First-principles data

formula  symmetry  system  method  remark  result
GaAl3P4  P-43m  Cu on Ga's site, an ordered alloy  DFT-HSE06  this method missed its lab check  lowest stable charge state -2 e
α-quartz germania  P3_121  complex formed by F substituting for O and F substituting for O, charge -1, spin 1/2, about C1 symmetry, nucleus: Ge with 2 O at 1.82 Å, 1 F at 1.83 Å and 1 Ge at 2.67 Å, with the most spin  r2SCAN on HSE06 geometries  this charge is never the stable one  ⁷³Ge quadrupolar coupling constant 55.9 MHz; ∫(ρ↑ − ρ↓) dV over the atom's Voronoi cell 0.288 electrons
beta-Si3N4  P63/m  C on Si's site next to Ti on Si's site, charge -3, spin 1/2, about C1 symmetry  r2SCAN on HSE06 geometries  -  integrated spin density summed over all C sites 0.00 electrons; integrated spin density summed over all N sites 0.07 electrons; integrated spin density summed over all Si sites 0.04 electrons; integrated spin density summed over all Ti sites 0.89 electrons
gaseous NbCl4(OtBu)  -  name: (tert-butoxo)tetrachloroniobium  ωB97M-V//ωB97X-D3(BJ)  -  E(anion, optimized) − E(anion, neutral geometry) -0.38 eV
the reaction SiH2Cl2* → SiHCl2* + H* on Co/Si-terminated CoSi(100) precovered with 1.9 (EtCp) per nm²  -  1.56 nm² cell  harmonic transition-state theory on RPBE//rev-vdW-DF2  -  log10 of the reverse rate constant in s⁻¹ at 300 °C, per site at unit coverages 9.9; log10 of the unblocked reaction probability per gas-surface encounter at 300 °C (no blocking by the layer) -1.7
step TiI4* + SiI3* → TiI3* + SiI4* on the Si/Ti-terminated (131) facet of C54-TiSi2 (axes a < b < c)  -  -  harmonic transition-state theory on r2SCAN+rVV10//rev-vdW-DF2  the same calculation in rev-vdW-DF2 missed its lab check on barriers; only an estimate, as no saddle converged; a reactant or product has no intact minimum  common logarithm of the rate constant of the forward reaction in s⁻¹ per site, at 200 °C and unit coverages -0.7; common logarithm of the rate constant of the forward reaction in s⁻¹ per site, at 300 °C and unit coverages 1.6; common logarithm of the rate constant of the forward reaction in s⁻¹ per site, at 400 °C and unit coverages 3.2
bare Mo(110)  -  C atom (in C3H11AlN; bonded to 3 H and N; one of 3 alike) of reacted AlH3(NMe3) (split into C3H11AlN (on Mo) and H (on Mo)), coverage 0.89 per nm²  r2SCAN ΔSCF on r2SCAN+rVV10 geometries  not checked against measurements; other products may be lower; the hole is probably overscreened in this small cell; a charge-transfer final state, so the main line may lie higher  core-level C 1s binding-energy shift (relative to C bonded to 3 H and N in gaseous AlH3(NMe3), after adding the adsorbate-free surface's work function) 0.06 eV; final-state (screening) part of the C 1s shift (relative to C bonded to 3 H and N in gaseous AlH3(NMe3), after adding the adsorbate-free surface's work function) -1.61 eV
beta-gallium(III) oxide  -  Ca substituting for Ga, charge 0, spin 1/2, on the Ga site with 6 O at a mean 2.00 Å, about C1 symmetry, nucleus: Ga with 6 O at 1.94 to 2.07 Å, 2.07 Å from the atom with the most spin  r2SCAN on HSE06 geometries  the isotropic part lacks core polarization; in a test radical the isotropic part was over 25% off the all-electron value  isotropic hyperfine parameter a(⁶⁹Ga) -44.3 MHz; anisotropic part (A∥ − a_iso)/2 of the ⁶⁹Ga hyperfine interaction -0.54 MHz
indium zinc oxide (amorphous, 1 In per 5 Zn)  -  O atom (bonded to 1 In and 3 Zn; 3.74 Å from the defect) at an O vacancy (charge +2; the missing O was bonded to 4 Zn; nearest metals Zn at 1.9 Å, Zn at 1.9 Å, Zn at 2.1 Å, Zn at 2.3 Å and Zn at 3.4 Å)  LAK on r2SCAN geometries  such values missed their lab check; a learned potential made the glass; includes a lasting rearrangement of the glass  C_Q (e²qQ/h) of ¹⁷O 1.43 MHz
m-hafnia  -  complex formed by In substituting for Hf and Sc substituting for Hf, charge -1, spin 1/2, about C1 symmetry, nucleus: Hf with 7 O at 2.02 to 2.28 Å, 4.63 Å from the atom with the most spin  DD-PBE0 on HSE06 geometries  a lower, rearranged state exists  ∫(ρ↑ − ρ↓) dV over the atom's Voronoi cell 0.002 electrons
the second intermediate in the aqueous cleavage of the Si-O bond of Si(OH)2F-OSiH3 (a cluster model of SiO2) by HF  -  4 further explicit waters, etchant at 1 mol/L, associative path; at this point: adduct  B3LYP-D4/C-PCM  -  Si–O distance to the leaving group 1.921 angstrom
planar-constrained hexagonal h-AlN with 12.5% of the cations replaced by Be and 12.5% by Ti  -  stress-free, one quasi-random Al36Be6Ti6N48 cell  HSE06 on r2SCAN+rVV10 geometries  not checked against measurements  valence band offset relative to the wurtzite phase (anion-aligned) 1.05 eV; CBM offset from the wurtzite phase with alignment at the anions 0.23 eV
gaseous CoHBr(CO)3  -  -  ωB97M-V//ωB97X-D3(BJ)  -  multiplicity of the electronic ground state 2
the reaction Si3H8* → SiH3SiHSiH3* + H* on Si-terminated TaSi2(10-12) precovered with 7.9 CH3 per nm²  -  1.53 nm² cell  harmonic transition-state theory on RPBE//rev-vdW-DF2  the layer has a lower arrangement that the search missed; the saddle has no imaginary mode on a rigid slab; the surface itself rearranges; counts from the reactant's rearranged layer; the top may be too high, as its layer is in a higher form than the reactant's; any barrier to entering the layer is left out; the saddle is mainly another motion than the bond's breaking; further bonds break past the saddle  log10 of the unblocked reaction probability per gas-surface encounter at 300 °C (no blocking by the layer) -36.2
clean h-La2O3(0001) surface  -  C atom (bonded to H and 2 C, and to La of the surface) of intact adsorbed acetylacetone (enol), coverage 0.83 per nm²  PBEsol ΔSCF on r2SCAN+rVV10 geometries  its lab check passed, but had no case like this; at best metastable, as a reacted form is lower; a little less sure, as it converged slowly  C 1s BE (vs. E_vac of the adsorbate-free surface, one-point calibration to experiment) 288.36 eV
amorphous In-Zn oxide (In:Zn = 2:1)  -  mean spectrum of 8 random O atoms, defect-free, quenched sample 1, 1 eV broadening, energy scale calibrated to ZnO's measured peak  LAK with a full core hole on r2SCAN geometries  such values missed their lab check; a learned potential made the glass  oxygen K-edge photoabsorption onset (defined by σ reaching 0.25 Mb) 531.39 eV; O K-edge XAS centroid (528–548 eV) 538.27 eV; energy of the sole O K-edge XANES peak 534.3 eV